Simulation summary

Within r2SCAN, tetragonal PtInSb (space group P4/nmm) is found to have a 5d-projected local density of states at the Fermi level per eV per platinum atom of 0.27, a 5s-projected local density of states at the Fermi level per eV per indium atom of 0.095, a 5p-projected local density of states at the Fermi level per eV per indium atom of 0.27, a 5s-projected local density of states at the Fermi level per eV per antimony atom of 0.11 and a 5p-projected local density of states at the Fermi level per eV per antimony atom of 0.51.
Within r2SCAN, SrSn4(PO4)6 (space group R-3) is found to have an E(VB) − E(VB−1) of 0.00 eV.
monoclinic Co2Rh3 (space group C2/m) was studied in r2SCAN, where its formation energy per atom equals 0.04 eV/atom.
tetragonal SrZnIn6 (space group P4/mmm) was studied in r2SCAN, where its electric field gradient Vzz at Sr equals 0.62 ×10²¹ V/m², its η of the EFG at Sr equals 0.00, its Sr quadrupolar coupling constant CQ (absolute value) equals 4.59 MHz, its highest-frequency Sr NQR line equals 0.765 MHz, its electric field gradient Vzz at Zn equals -0.19 ×10²¹ V/m² and its η of the EFG at Zn equals 0.00.
tetragonal BaPd4Zn8 (space group I4/mmm) was studied in r2SCAN, where its unscreened Drude ħω_p equals 5.26 eV, its lowest unscreened intraband plasma energy over electric-field directions equals 3.52 eV, its lowest-energy plasmon equals 10.84 eV, its localised surface plasmon Q factor (−ε1/ε2) for 633 nm light equals 0.73, its percentage of solar radiation absorbed by an opaque slab equals 30 % and its light transmittance τv of a 10 nm layer equals 35 %.
monoclinic Sr2PtInO6 (space group P21/c) was studied in r2SCAN, where its magnetic moment at the Pt site equals 0.32 μ_B.
Within r2SCAN, Sc2TiAl9 (space group P4/mmm) (remark: metallic, and in good metals electrons carry most of the heat) is found to have a Pugh's ductility index (B/G) of 1.29, a longitudinal wave speed cL of 8.01 km s⁻¹, a transverse wave speed cT of 4.95 km s⁻¹, a Debye velocity of 5.46 km s⁻¹, a T_Debye of 639 K and a minimum phonon thermal conductivity of 1.5 W/mK.
monoclinic La2Y3Ir2 (space group C2/m) was studied in r2SCAN, where its elastic constant C46 equals -1.8 GPa.
rhombohedral ordered Ba0.5Sr0.5F2 (space group R-3m) was studied in r2SCAN, where its formation energy per atom equals -4.20 eV/atom.
Within HSE06, trigonal KCuIF (space group P3m1) is found to have a calculated minimum direct energy gap of 3.13 eV, a calculated energy gap including spin-orbit interaction of 2.97 eV and a calculated lowest direct energy gap with spin–orbit effects of 2.97 eV.
hexagonal CrVSe4 (space group P-6m2) was studied in r2SCAN+rVV10, where its Cr 3d orbital occupancy per atom equals 5.0, its VBM-referenced center of mass of the occupied Cr 3d partial DOS equals -2.24 eV, its V 3d orbital occupancy per atom equals 3.8, its VBM-referenced center of mass of the occupied V 3d partial DOS equals -2.13 eV, its Se 4p orbital occupancy per atom equals 4.3 and its VBM-referenced center of mass of the occupied Se 4p partial DOS equals -3.01 eV.
monoclinic Y3Pt3Al8 (space group C2/m) was studied in r2SCAN, where its intraband plasma frequency equals 3.13 eV, its vF,rms equals 4.68 ×10⁵ m/s, its ρ·λ equals 24.8 ×10⁻¹⁶ Ω m², its plasma frequency along the direction where it is lowest equals 2.51 eV, its maximum Drude plasma frequency equals 4.01 eV and its figure of merit ρλ along the optimal transport axis equals 15.2 ×10⁻¹⁶ Ω m².
Within r2SCAN shifted to the HSE06 gap, rhombohedral Na4LaCe3S8 (space group R-3m) is found to have a n∞ of 2.06, an optical dielectric constant of 4.25, an index of refraction at 589 nm of 2.12, a static electronic birefringence of 0.111, an optical birefringence at 589 nm of 0.128 and a constringence of 22.
orthorhombic BaSrAuGe3 (space group Fmmm) was studied in r2SCAN, where its average Bader charge of Ba equals 1.29 e, its average Bader charge of Sr equals 1.41 e, its average Bader charge of Au equals -0.95 e and its average Bader charge of Ge equals -0.59 e.
cubic Ca3PN (space group Pm-3m) was studied in r2SCAN, where its first-order pressure coefficient of the electronic gap equals -25.0 meV/GPa, its calculated band gap volume deformation potential equals 1.72 eV, its calculated dE_g^dir/d ln V equals 1.72 eV and its bulk modulus equals 68.7 GPa.
triclinic C14H13BrClN3O3 (space group P-1) was studied in HSE06, where its calculated minimum direct energy gap equals 3.04 eV and its calculated energy gap including spin-orbit interaction equals 3.04 eV.
Within r2SCAN+rVV10, orthorhombic Hf(SO4)2·4H2O (space group Fddd) is found to have a Pugh's ductility index (B/G) of 2.95, a longitudinal wave speed cL of 5.49 km s⁻¹, a transverse wave speed cT of 2.65 km s⁻¹, a Debye velocity of 2.98 km s⁻¹, a T_Debye of 430 K and a minimum phonon thermal conductivity of 1.4 W/mK.
Within r2SCAN+rVV10, the 121Sb Mössbauer spectrum of Ba3Au4Sb4 (space group Immm) is found to have an average isomer shift relative to InSb of -0.60 mm/s.
orthorhombic BiSbO3 (space group Pnnm) was studied in r2SCAN+rVV10, where its electric field gradient Vzz at Bi equals -56.0 ×10²¹ V/m², its η of the EFG at Bi equals 0.26, its Bi quadrupolar coupling constant CQ (absolute value) equals 571 MHz, its highest-frequency Bi NQR line equals 94.7 MHz, its electric field gradient Vzz at Sb equals -42.8 ×10²¹ V/m² and its η of the EFG at Sb equals 0.40.
Within r2SCAN, orthorhombic Hf6NbAl5 (space group Cmmm) is found to have an unscreened Drude ħω_p of 2.67 eV, a lowest unscreened intraband plasma energy over electric-field directions of 2.40 eV, a lowest-energy plasmon of 17.07 eV, a localised surface plasmon Q factor (−ε1/ε2) for 633 nm light of 0.01, a percentage of solar radiation absorbed by an opaque slab of 41 % and a light transmittance τv of a 10 nm layer of 19 %.
tetragonal Nb3VMn4 (space group P4/mmm) was studied in r2SCAN, where its elastic constant C11 equals 314 GPa, its elastic constant C12 equals 80.0 GPa, its elastic constant C13 equals 102 GPa, its elastic constant C33 equals 161 GPa, its elastic constant C44 equals 77.8 GPa and its elastic constant C66 equals 67.1 GPa.
tetragonal Sr4Pd3Bi8 (space group P-4m2) was studied in r2SCAN+rVV10, where its dNN(Pd–Bi) equals 2.67 angstrom, its nearest-neighbour Bi–Bi distance equals 3.30 angstrom and its dNN(Sr–Pd) equals 3.36 angstrom.
trigonal RbKNbCl6 (space group P-31c) was studied in r2SCAN+rVV10, where its formation energy relative to the convex hull equals 74 meV/atom, its energy of cohesion equals 3.73 eV/atom and its mass density equals 2.47 g/cm3.
AgMn2Cl6 (space group P-31m) was studied in r2SCAN, where its average on-site plus induced spin moment μs per Mn equals 4.49 μ_B.